Simulation summary

compound	space group	theory	result
Ag1 Ra2 Re1 S6	Fm3̄m	PET-MAD-S 1.6 (machine-learned potential)	Voigt-Reuss-Hill Poisson ratio ν_VRH 0.376; longitudinal wave velocity of the polycrystalline aggregate 3.450 km/s; aggregate shear-wave velocity VS 1.539 km/s; elastic Debye temperature θD 177.2 K
F6 Sn1 Sr1	Fm3̄m	PBEsol+D3(BJ)	Voigt-Reuss-Hill Poisson ratio ν_VRH 0.335
Co1 Ga1 Mn1 Ta1	F4̄3m	GGA-PBEsol	Voigt-Reuss-Hill Poisson ratio ν_VRH 0.285; longitudinal wave velocity of the polycrystalline aggregate 5.727 km/s; aggregate shear-wave velocity VS 3.140 km/s; elastic Debye temperature θD 447.3 K
HfZr3N	Pm-3m	GGA-PBEsol	Voigt-Reuss-Hill Poisson ratio ν_VRH 0.270; longitudinal wave velocity of the polycrystalline aggregate 5.474 km/s; aggregate shear-wave velocity VS 3.072 km/s; elastic Debye temperature θD 386.6 K